DFT results

r²SCAN run on W2Ni5Ir2 in P-1 finished: average volume per atom = 12.5 Å³ per atom
r²SCAN run on Na₃WH₈ in I4̄2m finished: energy above the ground-state hull = 6 meV atom⁻¹, energy of cohesion = 2.71 eV per atom, ρ_calc = 3.48 g cm⁻³, SOC-corrected formation energy = -0.219 eV per atom
r²SCAN run on YAg8 in I4/mmm finished: mean net atomic charge of Y from Bader analysis = 1.75 e, mean net atomic charge of Ag from Bader analysis = -0.22 e
r²SCAN run on Ta₃NbGa₂B₂ in P3m1 finished: 5d-projected electron count per Ta site in the occupied bands = 3.9, barycentre of the filled part of the Ta 5d band referenced to the Fermi energy = -2.81 eV, 4d-projected electron count per Nb site in the occupied bands = 4.1, barycentre of the filled part of the Nb 4d band referenced to the Fermi energy = -2.61 eV, 4s-projected electron count per Ga site in the occupied bands = 1.2, barycentre of the filled part of the Ga 4s band referenced to the Fermi energy = -6.24 eV
r²SCAN run on Sc₄Co₂NiGa in R3̄m finished: absolute value of the nuclear quadrupole coupling constant of nickel = 2.43 MHz, max. NQR freq. (Ni) = 1.22 MHz, electric field gradient V_zz at Ga = -0.83 ×10²¹ V/m², asymmetry parameter η of the Ga EFG tensor = 0.00, absolute value of the nuclear quadrupole coupling constant of gallium = 3.44 MHz, max. NQR freq. (Ga) = 1.72 MHz
r²SCAN run on BaAlV₂O₈ in P3̄m1 finished: formation enthalpy = -2.74 eV per atom
r²SCAN run on Ir₂Zn₅ in C2/c, 193Ir Mössbauer effect finished: Ir isomer shift δ (vs. Ir metal) = -0.59 mm/s
r²SCAN run on Ba2InRhO6 in Fm-3m finished: formation enthalpy = -2.02 eV per atom
r²SCAN run on SrAg4In8 in I4/mmm finished: imaginary part of the interband dielectric function at 3 eV = 9.1, imaginary part of the interband dielectric function at 5 eV = 2.3
r²SCAN run on Pd₄Pt₄Ga in I4/mmm finished: density of states at the Fermi energy including spin-orbit interaction = 0.99 per eV per atom
r2SCAN+rVV10 run on RbLuCdSe₃ in Cmcm finished: electron DOS mass m_de = 0.28 m_0, N_c at room temperature = 3.6e+18 cm^-3, energy separation to the next conduction band = 0.25 eV, m_h = 0.70 m_0, m_h* (DOS) = 1.0 m_0, hole effective density of states (Nv) at room temperature = 2.7e+19 cm^-3
r2SCAN+rVV10 run on C5H6N2O4 in C2/c finished: 2p-projected electron count per N site in the occupied bands = 2.0, band center ε_2p − E_VBM of occupied N states = -6.96 eV